First-principles data

| Formula | Symmetry | System | Method | Average isomer shift relative to CaSnO3 or SnO2 [mm/s] |
|---|---|---|---|---|
| tetragonal Ga1 Pd4 Sn3 Sr2 | P-4m2 | 119Sn Mössbauer spectroscopy | r2SCAN meta-GGA | 1.83 |
| orthorhombic In1 Nb10 Sn3 Ti2 | Pmmm | 119Sn Mössbauer spectroscopy | r2SCAN meta-GGA | 1.41 |
| orthorhombic La4 Sn3 Zn1 | Pmm2 | 119Sn Mössbauer spectroscopy | r2SCAN meta-GGA | 1.92 |
| Pt12AgSn3 | P4/mmm | 119Sn Mössbauer spectrum | r2SCAN meta-GGA | 1.39 |
| NpIrSn | Amm2 | 119Sn Mössbauer spectrum | r2SCAN meta-GGA | 1.66 |
| monoclinic Ca1 Se4 Sn3 | Pm | 119Sn Mössbauer spectroscopy | r2SCAN+rVV10 | 3.50 |
| monoclinic Ag4 Ca3 Sn7 | C2/m | 119Sn Mössbauer spectroscopy | r2SCAN meta-GGA | 2.24 |
| tetragonal Ga1 Sn3 Sr2 Zn4 | P-4m2 | 119Sn Mössbauer spectroscopy | r2SCAN meta-GGA | 1.87 |